We ran r2SCAN+U on FeF3 (C2) and found that its modulus of rigidity is 28 GPa and its modulus of elasticity in tension is 60 GPa. We ran r²SCAN on the (201) facet of monoclinic As₂Te₃ and found that its γ_surf is 0.09 J m⁻². We ran PET-OMat, harmonic, on a structure that the potential relaxed and DFT didn't on CuMgCrTe3 (P3m1) and found that its lowest Γ-point optical phonon frequency from a machine-learned potential (negative if imaginary) is 20 cm-1, its ML-potential frequency of the top Gamma-point phonon excluding the LO shift is 283 cm-1, its lowest phonon frequency at cell-doubling wavevectors from a machine-learning potential (negative if imaginary) is 10 cm-1, its wavenumber of the largest imaginary mode from a machine-learned force field (written as negative, 0 if absent) is 0 cm-1, its upper limit of the phonon spectrum predicted by an ML potential is 283 cm-1 and its average vibrational frequency calculated with a machine-learned force field is 126 cm-1. When Hf3W2Tc4Zn (P4mm) is calculated with a learned potential, on a structure that the potential relaxed and DFT didn't, the volume after relaxation with a machine-learning interatomic potential instead of DFT is 16.41 Å³/atom, the MLFF formation energy E_form of the MLFF-optimised structure without DFT re-optimisation is -0.256 eV per atom and the MLIP energy above competing phases (MLIP-relaxed structure, no DFT relaxation) is 82 meV atom⁻¹.